| Formula | Space group | Method | Remark | Result |
|---|---|---|---|---|
| AgSn2As3 | Cc | r2SCAN+rVV10 | - | elongation of the equilibrium shape 1.1; sphericity of the equilibrium shape 0.96 |
| Hf2MoIn | P4/mmm | r2SCAN+rVV10 | - | elongation of the equilibrium shape 1; flatness of the equilibrium shape 1.25; share of the equilibrium shape on its main form of face 29 %; mean surface energy of the equilibrium shape 2.211 J/m²; formation energy of a 5 nm particle 0.064 eV per atom; sphericity of the equilibrium shape 0.94 |
| Sr3Ta4O12 | Im-3 | r2SCAN+rVV10 | - | elongation of the equilibrium shape 1; flatness of the equilibrium shape 1; mean surface energy of the equilibrium shape 1.489 J/m²; formation energy of a 5 nm particle -3.117 eV per atom; sphericity of the equilibrium shape 0.95 |
| Sc5SeS5 | C2/m | DFT-r2SCAN | - | elongation of the equilibrium shape 1.02; flatness of the equilibrium shape 1.156; share of the equilibrium shape on its main form of face 37 %; mean surface energy of the equilibrium shape 0.58 J/m²; formation energy of a 5 nm particle -2.019 eV per atom; sphericity of the equilibrium shape 0.81 |
| Ni4GeSi3 | P21/m | DFT-r2SCAN | - | elongation of the equilibrium shape 1.1; flatness of the equilibrium shape 1.07; mean surface energy of the equilibrium shape 1.68 J/m²; formation energy of a 5 nm particle -0.250 eV per atom; sphericity of the equilibrium shape 0.94 |
| Ba3Cu11 | Immm | r2SCAN+rVV10 | with most of the surface rearranged | elongation of the equilibrium shape 1.02; flatness of the equilibrium shape 1.102; mean surface energy of the equilibrium shape 0.97 J/m²; formation energy of a 5 nm particle 0.178 eV per atom; sphericity of the equilibrium shape 0.95 |
| Sc5Hf5Si6 | Amm2 | DFT-r2SCAN | - | elongation of the equilibrium shape 1.02; flatness of the equilibrium shape 1.227; mean surface energy of the equilibrium shape 1.82 J/m²; formation energy of a 5 nm particle -0.519 eV per atom; sphericity of the equilibrium shape 0.95 |
| Hf6ON | R-3 | r2SCAN+rVV10 | - | elongation of the equilibrium shape 1.01; flatness of the equilibrium shape 1; mean surface energy of the equilibrium shape 2.331 J/m²; formation energy of a 5 nm particle -0.982 eV per atom; sphericity of the equilibrium shape 0.95 |
| beta-TiCu3 | - | DFT-r2SCAN | - | elongation of the equilibrium shape 1.04; flatness of the equilibrium shape 1.05; share of the equilibrium shape on its main form of face 29 %; mean surface energy of the equilibrium shape 1.974 J/m²; formation energy of a 5 nm particle 0.097 eV per atom; sphericity of the equilibrium shape 0.95 |
| Sc3NiSi2 | Pnma | DFT-r2SCAN | - | elongation of the equilibrium shape 1.1; flatness of the equilibrium shape 1.15; share of the equilibrium shape on its main form of face 35 %; mean surface energy of the equilibrium shape 1.47 J/m²; formation energy of a 5 nm particle -0.586 eV per atom; sphericity of the equilibrium shape 0.93 |
| Ga2BiAs | I-42d | r2SCAN+rVV10 | - | elongation of the equilibrium shape 1.04; flatness of the equilibrium shape 1; share of the equilibrium shape on its main form of face 51 %; mean surface energy of the equilibrium shape 0.66 J/m²; formation energy of a 5 nm particle -0.048 eV per atom; sphericity of the equilibrium shape 0.95 |
| ZrWAl6 | P4/mmm | DFT-r2SCAN | - | elongation of the equilibrium shape 1.18; flatness of the equilibrium shape 1; share of the equilibrium shape on its main form of face 36 %; mean surface energy of the equilibrium shape 1.64 J/m²; formation energy of a 5 nm particle -0.125 eV per atom; sphericity of the equilibrium shape 0.94 |
| Hg3Te2Se | Imm2 | r2SCAN+rVV10 | - | elongation of the equilibrium shape 1.22; flatness of the equilibrium shape 1.04; share of the equilibrium shape on its main form of face 52 %; mean surface energy of the equilibrium shape 0.257 J/m²; formation energy of a 5 nm particle -0.110 eV per atom; sphericity of the equilibrium shape 0.92 |
| δ-AuSn | - | r2SCAN+rVV10 | with most of the surface rearranged | elongation of the equilibrium shape 1.05; flatness of the equilibrium shape 1; mean surface energy of the equilibrium shape 0.869 J/m²; formation energy of a 5 nm particle 0.014 eV per atom; sphericity of the equilibrium shape 0.98 |
| Sc4TeS2 | Cmcm | DFT-r2SCAN | - | elongation of the equilibrium shape 1.17; flatness of the equilibrium shape 1.06; share of the equilibrium shape on its main form of face 57 %; mean surface energy of the equilibrium shape 0.786 J/m²; formation energy of a 5 nm particle -1.449 eV per atom; sphericity of the equilibrium shape 0.88 |
| Sr2Ca2Bi2O | I4/mmm | r2SCAN+rVV10 | - | elongation of the equilibrium shape 1; flatness of the equilibrium shape 1.66; share of the equilibrium shape on its main form of face 43 %; mean surface energy of the equilibrium shape 0.71 J/m²; formation energy of a 5 nm particle -1.629 eV per atom; sphericity of the equilibrium shape 0.87 |